DFT results

An O atom (bonded to 3 Ga; 3.19 Å from the defect) at an O vacancy (charge 0; the missing O was bonded to 2 In and 1 Zn; nearest metals Zn at 1.7 Å, In at 1.8 Å, In at 2.2 Å, Zn at 2.7 Å and Zn at 3.1 Å) in amorphous InGaZnO4 was studied in r²SCAN (remark: not checked against measurements; a learned potential made the glass; with the core hole its sign may differ), where its O 1s BE shift (initial state only) vs. mean O BE of the defect-free film equals 0.38 eV and its initial-state ΔBE(O 1s) vs. the same atom without the defect equals -0.07 eV.